Simulation summary

Task: estimate the DFT-r2SCAN result for Zn at the Σ3 (112)[1-10] symmetric tilt grain boundary in fcc Rh (one solute atom per 0.71 nm²) (remark: not checked against measurements).
Answer: segregation energy to the free surface, referenced to a substitutional solute in bulk Rh, most favourable site on either fracture surface (negative favours segregation) -0.75 eV